Simulation summary

Ni<sub>3</sub>Ga<sub>2</sub>Ge (nickel gallium germanide) (P6/mmm, No. 191) | r²SCAN | r2SCAN resistivity of a square wire of width 8 nm at room temperature 10.7 μΩ·cm
CaHg2 (P6/mmm) | r²SCAN | r2SCAN resistivity of a square wire of width 8 nm at room temperature 28.5 μΩ·cm
intermetallic NaPd<sub>2</sub> (Fd-3m, No. 227) | r²SCAN | r2SCAN resistivity of a square wire of width 8 nm at room temperature 25.5 μΩ·cm
AcOsN<sub>2</sub> (actinium osmium nitride) (P4/mmm, No. 123) | r²SCAN | r2SCAN resistivity of a square wire of width 8 nm at room temperature 12.0 μΩ·cm
intermetallic BaIn<sub>2</sub> (Imma, No. 74) | r²SCAN | r2SCAN resistivity of a square wire of width 8 nm at room temperature 71.4 μΩ·cm
intermetallic MgPdAl (Cmcm, No. 63) | r²SCAN | r2SCAN resistivity of a square wire of width 8 nm at room temperature 18.5 μΩ·cm
Na<sub>4</sub>AlGe (sodium aluminum germanide) (P4/nmm, No. 129) | r²SCAN | r2SCAN resistivity of a square wire of width 8 nm at room temperature 30.1 μΩ·cm
Li4Pt3AuH4 (P4/mmm) | r²SCAN | r2SCAN resistivity of a square wire of width 8 nm at room temperature 4.9 μΩ·cm
ZrTi<sub>3</sub>As<sub>2</sub> (zirconium titanium arsenide) (I4/mmm, No. 139) | r²SCAN | r2SCAN resistivity of a square wire of width 8 nm at room temperature 36.7 μΩ·cm
NbO-type tungsten mononitride | r²SCAN | r2SCAN resistivity of a square wire of width 8 nm at room temperature 35.1 μΩ·cm
RhTh<sub>2</sub>N<sub>2</sub> (rhodium thorium nitride) (I4/mmm, No. 139) | r²SCAN | r2SCAN resistivity of a square wire of width 8 nm at room temperature 20.6 μΩ·cm
δ′-niobium nitride (P6<sub>3</sub>/mmc, No. 194) | r²SCAN | r2SCAN resistivity of a square wire of width 8 nm at room temperature 30.9 μΩ·cm
SrAu<sub>2</sub>Si<sub>2</sub> (strontium gold silicide) (I4/mmm, No. 139) | r²SCAN | r2SCAN resistivity of a square wire of width 8 nm at room temperature 27.0 μΩ·cm
intermetallic PdGa (P2<sub>1</sub>3, No. 198) | r²SCAN | r2SCAN resistivity of a square wire of width 8 nm at room temperature 37.1 μΩ·cm
intermetallic Pd<sub>3</sub>In (P4/mmm, No. 123) | r²SCAN | r2SCAN resistivity of a square wire of width 8 nm at room temperature 30.2 μΩ·cm
CsCl-type PdLu (Pm-3m, No. 221) | r²SCAN | r2SCAN resistivity of a square wire of width 8 nm at room temperature 14.0 μΩ·cm
intermetallic SrPtBe (P2<sub>1</sub>3, No. 198) | r²SCAN | r2SCAN resistivity of a square wire of width 8 nm at room temperature 127.5 μΩ·cm
antiperovskite Lu3InN (Pm-3m) | r²SCAN | r2SCAN resistivity of a square wire of width 8 nm at room temperature 51.9 μΩ·cm
intermetallic Sc<sub>2</sub>Mg<sub>2</sub>Cd<sub>3</sub>Zn (P-4m2, No. 115) | r²SCAN | r2SCAN resistivity of a square wire of width 8 nm at room temperature 21.6 μΩ·cm
SrLaPt2Sb2 (P-3m1) | r²SCAN | r2SCAN resistivity of a square wire of width 8 nm at room temperature 32.6 μΩ·cm
ZrBe<sub>2</sub>H (zirconium beryllium hydride) (P-6m2, No. 187) | r²SCAN | r2SCAN resistivity of a square wire of width 8 nm at room temperature 13.5 μΩ·cm
gamma-zirconium monohydride | r²SCAN | r2SCAN resistivity of a square wire of width 8 nm at room temperature 21.1 μΩ·cm
intermetallic LiMgPdIn (F-43m, No. 216) | r²SCAN | r2SCAN resistivity of a square wire of width 8 nm at room temperature 16.8 μΩ·cm
Hf2TcIn (P4/mmm) | r²SCAN | r2SCAN resistivity of a square wire of width 8 nm at room temperature 61.3 μΩ·cm
intermetallic LiPt<sub>2</sub>Be (Fm-3m, No. 225) | r²SCAN | r2SCAN resistivity of a square wire of width 8 nm at room temperature 14.1 μΩ·cm
lanthanum hexaboride (Pm-3m, No. 221) | r²SCAN | r2SCAN resistivity of a square wire of width 8 nm at room temperature 29.8 μΩ·cm
Hf2InS (P-6m2) | r²SCAN | r2SCAN resistivity of a square wire of width 8 nm at room temperature 49.0 μΩ·cm
intermetallic LiCu<sub>2</sub> (I4/mmm, No. 139) | r²SCAN | r2SCAN resistivity of a square wire of width 8 nm at room temperature 12.2 μΩ·cm
intermetallic Sc<sub>2</sub>RuPd (Fm-3m, No. 225) | r²SCAN | r2SCAN resistivity of a square wire of width 8 nm at room temperature 22.5 μΩ·cm
intermetallic Hf<sub>2</sub>Zn (I4/mmm, No. 139) | r²SCAN | r2SCAN resistivity of a square wire of width 8 nm at room temperature 37.8 μΩ·cm
intermetallic ScMgPdAl (F-43m, No. 216) | r²SCAN | r2SCAN resistivity of a square wire of width 8 nm at room temperature 74.7 μΩ·cm
NiPdZn2 (P4/mmm) | r²SCAN | r2SCAN resistivity of a square wire of width 8 nm at room temperature 10.8 μΩ·cm